Crystal; Symmetry; Case; Method; Remark; Energy of formation [eV/atom]
Ta2SiS2; -; ultrathin sheet; r²SCAN; doubtful: it includes the strain energy of another functional's geometry; -0.68
LaGdPt2Bi2; P-4m2; 1 + 1 superlattice; PET-OMat-S (machine-learned potential); -; -0.99